Compound  Symmetry  Case  Functional  Remark  Result
SiO₂(101) (α-cristobalite, 4.9 single silanols/nm²)  -  band of the umbrella of CH3 bonded to Si (3 modes per cell) at the reacting site before the step O-SiMe3* + MoO2Cl2 → O-MoO2Cl* + SiMe3Cl (earlier: SiMe3(NMe2) binds at O-H and loses NMe2 as HNMe2), cell area 1.6 nm²  r²SCAN+rVV10  such values missed their lab check in r2SCAN+rVV10  mean harmonic wavenumber weighted by IR intensity 1272 cm⁻¹; harmonic frequency with H replaced by D 1013 cm⁻¹
cubic Y₂O₃  Ia3̄  pair made of the oxygen self-interstitial and the oxygen self-interstitial, charge -2, C1 symmetry, local vibrational mode: the 2nd highest of 4  HSE06 at r²SCAN's lattice  its lab check passed, but had no case like this; may lie within the host's longitudinal optical band  mode frequency (harmonic) 642 cm⁻¹
HfO₂  Pca2₁  pair made of strontium incorporated on the hafnium sublattice and nitrogen incorporated on the oxygen sublattice, charge +2, at a 3-fold site of O, C1 symmetry, local vibrational mode: the highest of 2  HSE06 at r²SCAN's lattice  its lab check passed, but had no case like this  mode frequency (harmonic) 1203 cm⁻¹
β-Si3N4(0001) with 6.0 NH2 and 6.0 NH per nm²  -  band of the scissor of NH2 bonded to Si (3 modes per cell) at the reacting site before the step N-H* + Mo(NtBu)2(NMe2)2 → N-Mo(NtBu)2(NMe2)* + HNMe2, 1.5 nm² cell  r²SCAN+rVV10  such values missed their lab check in r2SCAN+rVV10  mean harmonic wavenumber weighted by IR intensity 1530 cm⁻¹; harmonic frequency with H replaced by D 1147 cm⁻¹
bare AlN(101̄0)  -  band of the Al-O stretch of O bonded to Al and Mo (mixed with the Mo-O stretch of O bonded to Al and Mo; one mode per cell) at the reacting site after the step MoO2Cl2 → MoO2Cl* + Cl*, cell area 0.9 nm²  rev-vdW-DF2  the product may have lower forms  harmonic normal-mode frequency 647 cm⁻¹
W(110) with O occupying threefold hollows at half-monolayer coverage, (2×1)  -  band of the C-H stretch of CH3 bonded to N (the lower in wavenumber of 2 such; one mode per cell) at the reacting site after the step SiMe3(NMe2) → SiMe3* + NMe2*, cell area 1.1 nm²  rev-vdW-DF2  such values missed their lab check in r2SCAN+rVV10; the product may have lower forms  harmonic normal-mode frequency 2723 cm⁻¹
GaN(10-10), with one NH2 on each top Ga and one H on each top N  -  band of the bend of NH bonded to Ga and Si (the lower in wavenumber of 2 such; one mode per cell) at the reacting site after the step N-H* + SiMe3(NMe2) → N-SiMe3* + HNMe2, 1.0 nm² cell  GGA-PBEsol  another conformer than in r2SCAN+rVV10; the product may have lower forms  harmonic normal-mode frequency 626 cm⁻¹
otherwise hydrogen-terminated Si(111) surface  -  band of the symmetric B-H stretch of BH2 bonded to Si (one mode per cell) at the reacting site after the step BH3(g) → BH2* + H* (at two neighbouring top atoms (bare Si and bare Si)), cell area 1.2 nm²  r²SCAN+rVV10  the product may have lower forms  harmonic normal-mode frequency 2560 cm⁻¹; anharmonic vibrational frequency in the Morse approximation 2461 cm⁻¹; harmonic frequency with H replaced by D 1853 cm⁻¹
amorphous InGaZnO₄ with 6.9 OH/nm²  -  band of the Si-O stretch of O bonded to Ga and Si (mixed with the Ga-O stretch of O bonded to Ga and Si; one mode per cell) at the reacting site before the step O-SiH2(NHtBu)* + H2O → O-SiH2(OH)* + tBuNH2 (earlier: SiH2(NHtBu)2 binds at O-H and loses NHtBu as tBuNH2), cell area 1.2 nm²  GGA-PBEsol  such values missed their lab check in r2SCAN+rVV10; one small patch, and a learned potential made the glass  harmonic normal-mode frequency 957 cm⁻¹
clean Ru(0001) surface  -  band of the up-and-down vibration of H bonded to three Ru (mixed with the in-plane vibration of H bonded to three Ru; one mode per cell) at the reacting site before the step SiH3* → SiH2* + H* (earlier: SiH4 dissociates at its bond to H), cell area 1.0 nm²  GGA-PBEsol  such values missed their lab check in r2SCAN+rVV10; other bonds also changed, which the equation doesn't show  harmonic normal-mode frequency 1287 cm⁻¹
Ir(111), with a quarter layer of O in fcc hollows (2×2)  -  band of the bend of CH bonded to two C and Ir (mixed with the C-C stretch of CH bonded to two C and Ir; the 5th highest in wavenumber of 6 such; 4 modes per cell) at the reacting site after the step RuCp2 → Ru(C5H5)* + C5H5*, cell area 1.0 nm²  r²SCAN+rVV10  such values missed their lab check in r2SCAN+rVV10; the product may have lower forms  mean harmonic wavenumber weighted by IR intensity 953 cm⁻¹; harmonic frequency with H replaced by D 755 cm⁻¹
hydroxylated (0001) surface of hexagonal La₂O₃ with 10.0 OH groups per square nanometer  -  band of the antisymmetric La-O stretch of O bonded to Hf and three La (mixed with the Hf-O stretch of OH bonded to Hf and two La; skeletal bend at La bonded to eight O; one mode per cell) at the reacting site after the step O-H* + HfCl4 → O-HfCl3* + HCl, cell area 1.2 nm²  rev-vdW-DF2  such values missed their lab check in r2SCAN+rVV10; one of several forms of this termination; the product may have lower forms  harmonic normal-mode frequency 412 cm⁻¹
clean Mo(110) surface  -  band of the C-H stretch of CH2 bonded to two Mo and N (the higher in wavenumber of 2 such; one mode per cell) at the reacting site after the step NMe2* → MeN=CH2* + H* (earlier: NMe2 is adsorbed alone), cell area 1.1 nm²  r²SCAN+rVV10  such values missed their lab check in r2SCAN+rVV10; the product may have lower forms  harmonic normal-mode frequency 2989 cm⁻¹; anharmonic vibrational frequency in the Morse approximation 2852 cm⁻¹; harmonic frequency with H replaced by D 2194 cm⁻¹
2H-WSe₂  -  pair made of tantalum incorporated on the tungsten sublattice and nitrogen incorporated on the selenium sublattice, 2H polytype, at the measured lattice, charge 0, Cs symmetry, local vibrational mode: the 2nd highest of 4  HSE  -  mode frequency (harmonic) 605 cm⁻¹
hydroxylated α-Al2O3(0001), with 15.3 bridging OH per nm²  -  band of the O-C stretch of CH3 bonded to O (2 modes per cell) at the reacting site after the step O-H* + SiPh(OMe)3 → O-SiPh(OMe)2* + MeOH, 1.4 nm² cell  GGA-PBEsol  such values missed their lab check in r2SCAN+rVV10; the product may have lower forms  mean harmonic wavenumber weighted by IR intensity 1094 cm⁻¹
H₂S/zb-ZnS(110) (one molecule per top-layer Zn, 1/3 dissociated into SH and H)  -  band of the S-H stretch of hydrogen-bonded SH2 bonded to Zn (the lower in wavenumber of 2 such; one mode per cell) at the reacting site after the step S-H* + MoO2Cl2 → S-MoO2Cl* + HCl, cell area 1.2 nm²  GGA-PBEsol  the product may have lower forms  harmonic normal-mode frequency 2097 cm⁻¹